First-principles data

gaseous Sb(SiH3)2⁻, singlet, anion of: bis(silyl)antimony by ωB97X-D3(BJ) -> zero-point vibrational energy 1.338 eV
gaseous [(GaBr3)2]⁺, doublet, cation of: gallium tribromide dimer by ωB97X-D3(BJ) -> zero-point vibrational energy 0.186 eV, harmonic wavenumber of the lowest-frequency vibration 44 1/cm, maximum harmonic vibrational wavenumber 385 1/cm